Simulation summary

[B(C<sub>6</sub>H<sub>4</sub>O<sub>2</sub>)(OH)<sub>2</sub>]- (solvent: water), tetrahedral, singlet, ligand bound by 2 phenolic O; ligand, in any protonation state: catecholate by B3LYP-D4/C-PCM with no outer waters => distance from the most positive H to its bonded O atom 0.967 Å, zero point energy E<sub>ZP</sub> 315.1 kJ/mol, CN of B 4
copper (Cu) in No. 225, freestanding 0.61-nm-diameter nanowire oriented along the [100] direction, periodic cell containing 9 atoms by r²SCAN => N(E<sub>F</sub>) 0.586 states/(eV atom)
decomposition of surface-bound HN(CH<sub>3</sub>)<sub>2</sub> to surface-bound CH<sub>3</sub>NHCH<sub>2</sub> and hydrogen adatom on Mo(110) by harmonic transition-state theory on optB88-vdW//rev-vdW-DF2 (remark: the same calculation in rev-vdW-DF2 missed its lab check on barriers) => 200 °C forward rate constant, log10(k/s⁻¹) 6.5, 300 °C forward rate constant, log10(k/s⁻¹) 7.6, 400 °C forward rate constant, log10(k/s⁻¹) 8.3, log10 of the reverse rate constant in s⁻¹ at 300 °C, per site at unit coverages 1.9, log10 of the reactive sticking coefficient at 300 °C 0.0
Si2N2O in Cmc21, interstitial H, charge +1, atom: Si with 1 O at 1.61 Å and 3 N at 1.70 to 1.83 Å, 2.2 Å from the defect by HSE06 ΔSCF on r2SCAN geometries (remark: such values missed their lab check; the frozen core may make Si's shifts 10 to 20% too large) => Si 2p binding energy shift with respect to the pristine bulk 1.25 eV
Sb (Si site) at the Si-term. CoSi<sub>2</sub>(111)/Si-term. 3C-SiC(111) coincidence interface, A = 1.10 nm² per solute, coincidence lattice of 9:13 surface meshes, azimuthal rotation 13.9°, SiC strained by 1.5% and 1.5% by PBEsol (remark: not checked against measurements; an idealized interface, with no sites tried inside the SiC) => minimum segregation energy over all sites, relative to a substitutional site in bulk CoSi<sub>2</sub> (negative if bound) -0.50 eV
the gas-phase reaction W2Br10 → 2 WBr5 by ωB97M(2)//PBE0-D3(BJ) (remark: not checked against measurements; spin-orbit coupling is treated only roughly; a ground state's spin is unsure) => ΔH_298 of dissociation 77.9 kJ/mol
hafnium dioxide (HfO<sub>2</sub>) in No. 29, Ta<sub>Hf</sub> by HSE06 => nearest-neighbour Ta–O distance, charge state -3 2.02 Å, off-center distance of the Ta dopant, charge state -3 0.72 Å, nearest-neighbour Ta–O distance, charge state -5 2.07 Å, off-center distance of the Ta dopant, charge state -5 0.67 Å
CO<sub>2</sub> adsorbed on Ru(0001) already carrying 5.9 O adatoms per square nanometre, 1.02 nm² surface supercell by rev-vdW-DF2 (remark: this method missed its lab check on clean surfaces; it binds differently on the clean surface) => ΔE<sub>ads</sub> relative to the clean surface (positive = weaker adsorption) 0.18 eV